1. LiNaTe (space group F4̄3m): PBEsol C44 9.49 GPa, Poisson's ratio (Hill) 0.303, isotropic aggregate VP 3.417 km/s, isotropic aggregate VS 1.816 km/s, θD from elastic constants 200.3 K
2. MoTi₃N₄ (space group P6̄m2): LDA density of states N(E) averaged over approximately EF ± 0.2 eV 0.666 states/eV per atom
3. AlIr₂ZrY (space group I4̄m2), +1.2% strain applied along the [001] axis: mBEEF density of states N(E) averaged over approximately EF ± 0.2 eV 0.700 states/eV per atom, strain-induced change in total energy 1.364 meV per atom, uniaxial stress (+ tensile, − compressive) 1.745 GPa
4. AgNi₄Sc (space group F4̄3m): PBEsol (remark: doubtful) atomic volume 12.7 Å3/atom
5. AgRbCl₂ (space group P4/nmm): PET-OMat-S (machine-learned potential) E_f -1.33 eV per atom
6. calcium dioxide (space group C2/c), +1% strain applied along the [010] axis: HSE06 computed bandgap 5.31 eV
7. CuNbB (space group P6̄2m): PBEsol C33 388.1 GPa, C44 194.3 GPa, Poisson's ratio (Hill) 0.248, isotropic aggregate VP 7.330 km/s, isotropic aggregate VS 4.244 km/s, θD from elastic constants 626.9 K
8. PdTa₂ (space group Fmmm): optB88-vdW density of states N(E) averaged over approximately EF ± 0.2 eV 0.762 states/eV per atom, mean carrier speed at the Fermi energy 4.497 10⁵ m/s, energy relative to the P4/nmm phase 20.95 meV per atom
9. AlTa₃C₂ MAX phase: HSE06 lowest zone-centre optic mode frequency (negative when imaginary) 50.73 cm-1
10. Al₂InP₃ (space group Imm2), at 1 GPa: PBEsol (remark: without LO-TO splitting) maximum zone-center phonon frequency (no LO-TO splitting) 446 cm-1
11. Nb5Ga (space group P2/m), +1.5% uniaxial strain along [100]: r²SCAN lattice parameter a 4.539 Å, b-axis lattice constant 3.424 Å, lattice parameter c 7.147 Å, D_calc 8.424 g cm⁻³, average distance from each atom to its closest neighbor 2.807 Å, shortest Nb–neighbor distance in the first coordination shell 2.769 Å
12. FeLiF₄ (space group Cmmm): r²SCANh magnetization M 0.00 μB per atom